DFT results

non-crystalline In–Ga–Zn oxide with [In]:[Ga]:[Zn] = 2:1:3, In atom (neighbours O at 2.04, 2.05, 2.20, 2.24 and 2.34 Å; nearest metal In at 3.21 Å; 2.52 Å from the defect) at an O vacancy (charge +2; the missing O was bonded to 2 In and 2 Zn; nearest metals Zn at 2.5 Å, Zn at 2.5 Å, In at 2.5 Å, In at 3.0 Å and Zn at 3.1 Å); LAK ΔSCF on r²SCAN geometries (remark: not checked against measurements; a learned potential made the glass; without the cell's charged background, about 0.2 eV higher per unit of positive charge); E_B(In 3d) − ⟨E_B(In 3d, defect-free film)⟩ 0.50 eV
otherwise H-passivated Si(001)-(2 × 1) surface, reaction GeH3C4H9(g) → GeH2C4H9* + H* (dissociative adsorption) at the two atoms of one dimer (bare Si and bare Si), simulation cell of area 2.36 nm²; RPBE//r²SCAN+rVV10 (remark: r2SCAN+rVV10 missed its lab check on barriers); activation energy from the adsorbed state 0.27 eV; TS energy relative to isolated reactants 0.32 eV; ΔE‡_rev 2.08 eV; overall energy barrier (largest rise from any state to a subsequent one) 0.32 eV
clean (111) surface of copper, C atom (bonded to 2 H and 2 C) of intact adsorbed CpH, θ = 1.14 nm⁻²; RPBE ΔSCF on r²SCAN+rVV10 geometries (remark: its lab check passed, but had no case like this); carbon 1s electron binding energy below the Fermi level after calibration against a single experimental peak 284.96 eV
amorphous WO3 with 4.1 OH per nm² (a model of tungsten's native oxide), reaction O-H* + Ru(EtCp)2 → O-Ru(EtCp)* + EtCpH (Ru(EtCp)2 = bis(ethylcyclopentadienyl)ruthenium) at a full inhibitor layer of butylphosphonic acid (bound by BuPO3H2 + OH* → PC4H10O3* + H2O; 1.4 per nm²), less one molecule per cell,, 1.46 nm² cell; r²SCAN+rVV10 (remark: not checked against measurements; from a constrained structure, not a true saddle; one patch of a glass that a learned potential made); E_TS relative to the separated reactants -0.24 eV; activation barrier from the adsorbed state 1.13 eV; ΔE_TS, inhibited minus uninhibited surface, each at its best site -0.11 eV
BaAu2In2 (space group Pnma), r2SCAN structure, axes b < a < c; hybrid DFT (HSE06); ρ₀λ product along a (constant mean free path approximation) 23.8 ×10⁻¹⁶ Ω m²; ρ₀λ product along b (constant mean free path approximation) 13.3 ×10⁻¹⁶ Ω m²; c-axis ρ₀λ figure of merit in the constant-mean-free-path approximation 29.0 ×10⁻¹⁶ Ω m²; ρλ (constant λ, from direction-averaged σ) 19.8 ×10⁻¹⁶ Ω m²
MoI₄ + Al(CH₃)₃ → Mo(CH₃)I₃ + Al(CH₃)₂I (gas-phase ligand exchange); PW6B95-D3(BJ)//ωB97X-D3(BJ) (remark: not checked against measurements); heat of reaction ΔH at 298 K -20.9 kJ mol⁻¹
gas-phase dissociation HfCp2Me2 → HfCp2Me + CH3; r²SCAN-D4//ωB97X-D3(BJ) (remark: not checked against measurements); bond dissociation energy at 0 K 2.68 eV
model 2 of an O vacancy with added 2 F near the a-SiO₂/a-InGaZnO₄ interface, depth in a-SiO₂ = 1.8 Å, relative to interface 2; DFT (r2SCAN) (remark: one site in one model; not checked against measurements); reaction energy of passivation with F₂ as the atomic reservoir, E_F at midgap of amorphous InGaZnO₄ (negative if exothermic) -6.08 eV; E_pass for passivation with 2 HF molecules and H₂ evolution, negative if exothermic, E_F = midgap of amorphous InGaZnO₄ -0.45 eV
amorphous SiO2 with 4.1 OH per nm², reaction O-H* + Hf(NO3)4 → O-Hf(NO3)3* + HNO3 at a full inhibitor layer of (dimethylamino)trimethylsilane (bound by SiMe3(NMe2) + H* → SiC3H9* + C2H7N; 2.8 per nm²), 1.45 nm² cell, gas at 10 Pa; transition-state theory on r²SCAN+rVV10 (remark: not checked against measurements; one patch of a glass that a learned potential made; the slab has a lower form; with estimated vibrations); log10 of the pre-exponential factor for the reaction from the adsorbed state in s⁻¹ at 250 °C 11.5; log10(k/s⁻¹) from the adsorbed state at 250 °C -9.1
Mo adatom on free-standing 1H-phase MoS₂ monolayer under 4% biaxial tension with a top-face and a bottom-face S vacancy placed as close as possible; rev-vdW-DF2 on r²SCAN+rVV10 geometries (remark: the same calculation in r2SCAN+rVV10 missed its lab check); E_ads at the most favorable site, referenced to the isolated atom, positive for binding 5.38 eV; relative energy of the permeation transition state (reference: isolated atom) -4.06 eV; ΔE_min (ref. adatom on pristine sheet) -3.42 eV; energy relative to an adatom on the pristine sheet at the transition state for passing through -2.10 eV
gaseous Se(SiMe3)2⁻, doublet, anion of: bis(trimethylsilyl)selenium; ωB97X-D3(BJ) (remark: the ion is at best metastable); Hirshfeld charge on Se -0.44 e; least positive Hirshfeld charge on one trimethylsilyl ligand -0.33 e; most positive Hirshfeld charge on one trimethylsilyl ligand -0.23 e; Se Hirshfeld spin population 0.22; lowest Hirshfeld spin population on one trimethylsilyl ligand 0.07; highest Hirshfeld spin population on one trimethylsilyl ligand 0.71
N dangling bond bonded to three Ga, close to the interface of Si₃N₄ on polar GaN faces, GaN side, 1.0 Å from interface 2 (N-polar (0001̄) GaN/Si₃N₄), E_F = 0 at the VBM of GaN, molecular H₂ reservoir; DFT (r2SCAN) (remark: one site in one model; a nearby site is lower; a lower state of another sort isn't counted; not checked against measurements); formation energy relative to the H-passivated site (q = 0) 1.80 eV
Ir (space group Fm3̄m), interstitial N paired with Al substituting for Ir, supercell of 108 sites, pair distance 3.24 Å, 2 shared host neighbours, N with 4 neighbouring Ir; DFT (r2SCAN); minimum N-Ir distance 1.90 Å
HCl adsorbed on bare tetragonal SrTiO₃(001) with TiO₂ termination, molecularly adsorbed at 0.83 per nm²; r²SCAN+rVV10 (remark: the real surface's reconstruction is left out; at best metastable, as a reacted form is lower in r2SCAN+rVV10); E_def,surf 0.00 eV; deformation energy of the adsorbate 0.00 eV; interaction energy of the deformed adsorbate and surface -0.20 eV; nonlocal correlation contribution to the adsorption energy (dispersion) -0.11 eV; zero-point energy change upon adsorption (ΔZPE) 0.03 eV; highest adsorbate harmonic frequency 2947 cm^-1
tantalum interstitial in amorphous W₂N, largest-void insertion with ionic relaxation, mean of the per-site values; PBEsol on r²SCAN geometries (remark: the same calculation in r2SCAN missed its lab check; a learned potential made the glass; the glass settled further at some sites; a lower path may be missing; some hops end in hardly any well; other atoms move most in some hops; single hops understate the barrier to diffusion); energy barrier of the most facile single hop 1.77 eV; solution energy at the transition state of the lowest-barrier hop (bulk Ta reference) 1.06 eV
non-crystalline In–Ga–Zn oxide with [In]:[Ga]:[Zn] = 1:3:6, O atom (neighbours Ga at 1.87 Å (which has 4 O), Ga at 1.97 Å (5 O), Ga at 2.01 Å (5 O); 3.34 Å from the defect) at an O vacancy (charge +1; the missing O was bonded to 1 In, 1 Ga and 2 Zn; nearest metals Zn at 1.8 Å, Zn at 1.9 Å, Ga at 2.3 Å, In at 2.5 Å and Zn at 2.8 Å); HSE06 on r²SCAN geometries (remark: not checked against measurements; a learned potential made the glass; this form is never the stable one in HSE06); ¹⁷O a_iso -42.9 MHz; smallest-magnitude principal value of the ¹⁷O hyperfine tensor -36.0 MHz; ¹⁷O hyperfine principal value (intermediate in magnitude) -36.1 MHz; largest-magnitude ¹⁷O A-tensor principal component -56.5 MHz
pristine IrO₂(110) surface, etch step CH3Cl(g) → CH3 (on 1 Ir) + Cl (on 1 Ir) (CH3Cl breaking its C-Cl bond), cell area 1.20 nm²; r²SCAN+rVV10; Cl-C separation at the saddle point (bond broken in the reaction) 2.28 Å; ν_imag of the transition state (lower bound) 257 cm^-1
cyclo[C(CH₂CH₃)CH₂CH₂CHCH] on the Ni termination of δ-Ni₂Si(100) (cell axes b < a < c); r²SCAN+rVV10//rev-vdW-DF2 (remark: the same calculation in rev-vdW-DF2 missed its lab check); formation energy ΔE_f with respect to gaseous CH₄ and H₂ 5.48 eV
Al₃O₃N (amorphous), reaction Al-N + H2O → Al-OH + H-N of one molecule with one Al-N bond, at a representative 1.78 Å Al–N bond, with the attacked Al coordinated by 2 O and 2 N, and the leaving N by 4 Al at 94°, 110° and 116° to that bond; PBE0-D3(BJ) on r²SCAN+rVV10 geometries (remark: barely checked against measurements; a learned potential made the glass; other bonds change too; probably about 0.2 eV too low, to judge by coupled cluster on molecules; the search is unsure in glasses with a metal; the attacked bond doesn't fully break; a higher saddle may lie on the way); transition-state energy relative to the gas-phase molecule and pristine glass 1.49 eV; reaction barrier measured from the molecule's most stable state beside the bond 1.15 eV
CoH(PF₃)(a) → Co(PF₃)(a) + H(a) on the Co(0001) facet; harmonic transition-state theory on rev-vdW-DF2 (remark: this method missed its lab check on barriers; a ligand is bound by another atom than usual); decadic logarithm of the forward rate coefficient in s⁻¹ at 200 °C 12.5; decadic logarithm of the forward rate coefficient in s⁻¹ at 300 °C 12.6; decadic logarithm of the forward rate coefficient in s⁻¹ at 400 °C 12.7
Ru(cyclo[CCHCHCHCH])Cp adsorbed on Al-terminated RuAl(100); rev-vdW-DF2; q_Bader(ads) -2.31 e; adsorbate-induced work function change, one adsorbate per 1.61 nm² 0.15 eV; largest harmonic frequency of the adsorbed species 3155 cm^-1
amorphous In-Ga-Zn oxide (In:Ga:Zn = 2:1:2), O atom (of a hydroxyl; neighbours In at 2.16 Å (which has 6 O), In at 2.31 Å (6 O); H at 0.969 Å; 0.97 Å from the defect) at interstitial H (charge +1; as a hydroxyl; nearest metals In at 2.6 Å, In at 2.7 Å, Zn at 2.7 Å, Zn at 2.8 Å and Zn at 3.0 Å); r²SCAN with a full core hole (remark: such values missed their lab check; a learned potential made the glass); O K-edge XAS onset shift vs. the same atom in the defect-free structure 1.64 eV; O K-edge absorption centroid shift relative to the same atom without the defect 0.72 eV
clean Ge(100)-p(2×2) with buckled dimers, PCl3 adsorbed, supercell area of 1.28 nm²; r²SCAN+rVV10; minimum interatomic distance between P of the adsorbed molecule and Ge of the substrate surface 2.38 Å
the aqueous cleavage of the Ge-Si bond of GeH(GeH3)(SiH3)-SiH3 (a cluster model of SiGe) by F⁻, 3 further explicit waters, etchant at 1 mol/L, direct path with no adduct; LC-ωPBE-D3(BJ)/SMD//B3LYP-D4 (remark: this method missed its lab check; the change with temperature is unreliable; ωB97M-V's barriers for Ge and SiGe are far above those from measured etch rates); log10(k_Eyring/s⁻¹) per bond at 80 °C with 1 mol/L etchant -17.3
ZrO2 (space group P42/nmc), interstitial Fe; hybrid DFT (HSE06) (remark: a lower state may be missing; this method missed its lab check on levels); 0–0 transition energy for hole capture starting from charge state +1 3.40 eV; d_FC (hole capture, initial charge state +1) 0.97 eV; mean energy of the phonons coupled to hole capture by a centre of charge +1 63 meV; classical barrier height E_b for nonradiative h⁺ capture at q = +1 1.53 eV; PL peak position for radiative hole capture by the +1 charge state 2.44 eV; PL FWHM (300 K, hole capture, initial charge +1) 0.63 eV
organosilicate glass (SiCOH) with one methyl group to each Si (modelled as Si22C22O33H66), reaction Si-CH3 + H2O → Si-OH + CH4 of one molecule with one Si-CH3 bond, at one 1.83 Å bond picked for a low product, with the attacked Si bonded to 3 O and 1 C, and the leaving C to 3 H and 1 Si at angles of 108°, 111° and 113° to the bond, before the molecule comes; r²SCAN+rVV10 (remark: the glass is a bond-switching model); net Bader charge of the silicon atom under attack 3.15 e; net Bader charge on the departing C -0.78 e
low-density a-InGaZnO₄ (ρ = 4.75 g/cm³), Zn atom (bonded to 4 O; 3.09 Å from the defect) at interstitial H (charge +1; as a hydroxyl; nearest metals In at 2.6 Å, In at 2.6 Å, Zn at 2.8 Å, In at 2.8 Å and Zn at 3.0 Å); DFT (r2SCAN) (remark: such values missed their lab check; a learned potential made the glass); ⁶⁷Zn quadrupole coupling constant (C_Q) -17.6 MHz; η_Q 0.52
bixbyite In₂O₃, complex of an In-site vacancy and a F substitutional on O, charge -1, spin 1/2, on the In site with 6 O at a mean 2.19 Å, about C1 symmetry, nucleus: O with 3 In at 2.17 to 2.28 Å, with the most spin; r²SCAN on HSE06 geometries (remark: this charge is never the stable one); ¹⁷O quadrupolar coupling constant C_Q -11.4 MHz; Voronoi spin population of the atom 0.803 electrons
C (space group Fd3̄m), substitutional Hf impurity, spin magnetic moments of 1 and 0 μB in charge states +1 and 0, respectively; HISS (remark: such values missed their lab check); photon energy of vertical emission on electron capture at charge +1, if radiative 4.93 eV; E_abs for electron photoemission to the conduction band from q = 0 (vertical) 5.58 eV; vertical emission energy for radiative hole capture at charge state 0 0.44 eV; vertical hole photoionization energy of the defect in charge state +1 1.09 eV
InAs, Se substitutional on As, charge state +1, free-carrier scattering neglected, defect concentration 1 × 10²⁰ cm⁻³; r²SCAN + T-matrix and Boltzmann transport (remark: this method missed its lab check on dopants that give free carriers; the defect's scattering is probably a little low; the host's gap nearly or wholly closes in this functional); κ_L (300 K, defect IFC perturbation only) 20.9 W/m·K
α-AlF₃(011̄2), five-coordinated site, reaction Al* + 3 F* + Sn(acac)2(g) → Al vacancy + AlF2(acac)(g) + SnF(acac)(g) at a top Al atom (originally bonded to 5 F), cell area 1.92 nm²; r²SCAN+rVV10 (remark: this method missed its lab check on which materials etch); overall reaction energy per removed atom 4.27 eV
theta-TaN (space group P-6m2), Ru on Ta's site; DFT (PBEsol) (remark: not checked against measurements); V_rel -0.6 Å3; dE_f/dε for biaxial strain in the (001) plane, tension positive -47 meV/%; rate of change of the formation energy with uniaxial-stress tensile strain along [100], lowest value over orientations -40 meV/%; strain derivative of the defect formation energy for uniaxial stress along [100] (tensile strain positive), maximum over defect orientations 31 meV/%